a (11-20)-oriented trigonal KMnVF6 surface in P312 (10.9 Å thick film) was studied in HISS, where its calculated E_g equals 4.6 eV.
Within LDA, a neutral native arsenic interstitial (As_i) in tetragonal Al2AsBi in I-42d (32-atom simulation cell) is found to have a calculated energy of the lowest unoccupied state relative to the highest occupied state of 0.000 eV.
A substitutional manganese impurity at the copper site (Mn_Cu) (next to 10 Cu, 3 Ni and 1 Y) in triclinic YNi3Cu9 in P-1 (site fraction 1/18) was studied in LDA, where its DOS within ~0.4 eV of E_F equals 0.544 states/eV per atom, its DOS spin polarization near E_F equals -7.77 %, its cell spin magnetic moment equals 3.929 μB and its largest single-site spin moment (m_max) equals 3.393 μB.
A neutral gold monovacancy (V_Au) (4-fold site) in orthorhombic Sr2Au3CuGa4 in C222 (30-atom simulation cell, with respect to the elemental phases) was studied in r2SCAN+SOC (remark: doubtful: it includes the strain energy of another functional's geometry), where its formation energy equals 1.3 eV.